single Pb atom on suspended single-layer 1T-PtS2 with one V_S in the top face
functional: HSE06+rVV10 on r2SCAN+rVV10 geometries
remark: not checked against measurements; may not be converged; assumes that the spin changes freely
through-sheet diffusion barrier from above, starting at the landing site: 3.03 eV
ΔE‡ for upward passage through the sheet, relative to the landing site on the lower face: 2.53 eV

one Cl atom on free-standing graphene with a single C vacancy whose 3 rim atoms are replaced by N
functional: RPBE-D3(0) on r2SCAN+rVV10 geometries
remark: r2SCAN+rVV10 missed the one such barrier measured; bonds of the sheet break open; the atom probably desorbs more easily than it passes; partly strain, at r2SCAN+rVV10's lattice constant
activation energy for crossing the sheet from the site where it lands: 5.51 eV